NbSb3O10 in Cm
functional: PBEsol
average distance from Sb to its 6 nearest neighbors: 2.012 Å
average distance from Nb to its 6 nearest neighbors: 2.005 Å

ordered In0.5Ga0.5As0.5Sb0.5 in R3m, no. 160
functional: RPBE
D(E) averaged from about 0.2 eV below to about 0.2 eV above EF: 0.106 states/eV per atom

Pb1 S2 Sn1(010) slab in Amm2, no. 38, thickness t = 6.2 Å
functional: r2SCAN
average nearest-neighbor distance: 2.543 Å
slab thickness d between the centres of the outermost atoms: 3.961 Å
minimum nearest-neighbour distance: 2.361 Å

Cs2 F6 Ge1(110) slab in Fm-3m, no. 225, thickness t = 13.0 Å
functional: PBE
calculated bandgap energy: 5.80 eV